When a (101)-oriented surface of θ-triiron carbide is calculated with r2SCAN, the electron work function is 4.2 eV.
We ran r2SCAN on the (100) surface of Y12MgCo5 (Immm) and found that its electron work function is 3.0 eV.
We ran r2SCAN on the (103) surface of Ce2Rh4Pt2B (I4/mmm) and found that its electron work function is 3.9 eV.
When the (001) surface of GdMgSn (I4/mmm) is calculated with r2SCAN, the electron work function is 3.1 eV.
We ran r2SCAN on a (100)-oriented surface of monoclinic Y-Pt-Zn compound Y2PtZn (P2_1/m, #11) and found that its electron work function is 3.2 eV.
We ran r2SCAN on a (110)-oriented surface of cubic Pt-Cu compound Pt7Cu (Fm-3m, #225) and found that its electron work function is 5.3 eV.
When a (121)-oriented surface of tetragonal Mn-Ga compound Mn2Ga3 (P4/m, #83) is calculated with r2SCAN, the electron work function is 4.4 eV.
When a (110)-oriented surface of tetragonal Mn-Fe-Al compound Mn3FeAl4 (P4/mmm, #123) is calculated with r2SCAN, the electron work function is 4.5 eV.
When a (112)-oriented surface of tetragonal La-Ag compound La5Ag3 (I4/mcm, #140) is calculated with r2SCAN, the electron work function is 2.8 eV.
We ran r2SCAN on the (100) surface of ScMo2O6 (P42/mnm) and found that its electron work function is 4.6 eV.
We ran r2SCAN on a (11-3)-oriented surface of monoclinic strontium iron oxide (Sr3FeO6) (P2_1/c, #14) and found that its electron work function is 4.9 eV.
We ran r2SCAN on the (100) surface of Ti5Si4 (P41212) and found that its electron work function is 4.2 eV.
We ran r2SCAN on a (001)-oriented surface of orthorhombic vanadium manganese boride (VMn2B4) (Immm, #71) and found that its electron work function is 3.5 eV.
When a (10-1)-oriented surface of monoclinic hafnium cobalt arsenide (Hf2CoAs) (P2_1/m, #11) is calculated with r2SCAN, the electron work function is 3.3 eV.
We ran r2SCAN on a (01-18)-oriented surface of rhombohedral Mg-Rh-Pb compound Mg3Rh4Pb (R-3m, #166) and found that its electron work function is 4.2 eV.
When the (102) surface of Gd2IrHg (P4/mmm) is calculated with r²SCAN+rVV10, the electron work function is 3.3 eV.
We ran r2SCAN on a (5-1-43)-oriented surface of rhombohedral V-Co compound V8Co (R-3, #148) and found that its electron work function is 4.0 eV.
When a (11-20)-oriented surface of rhombohedral Li-Pd-Zn compound Li6PdZn2 (R-3m, #166) is calculated with r2SCAN, the electron work function is 2.7 eV.
When a (121)-oriented surface of orthorhombic Sr-Au-Cd compound SrAu2Cd5 (Immm, #71) is calculated with r2SCAN, the electron work function is 3.7 eV.
When the (10-13) surface of CeAlSi2 (P-3m1) is calculated with r2SCAN, the electron work function is 4.0 eV.
When a (101)-oriented surface of orthorhombic vanadium ruthenium boride (V2RuB2) (Cmmm, #65) is calculated with r2SCAN, the electron work function is 4.9 eV.
When the (10-11) surface of Ti5NbFe4 (R-3m) (no spin) is calculated with r2SCAN, the electron work function is 3.4 eV.
When a (11-20)-oriented surface of hexagonal calcium manganese gallium germanide (CaMn6GaGe5) (P-6m2, #187) is calculated with r2SCAN, the electron work function is 3.8 eV.
When a (0001)-oriented surface of hexagonal Cr-Os compound CrOs3 (P6_3/mmc, #194) is calculated with r2SCAN, the electron work function is 5.0 eV.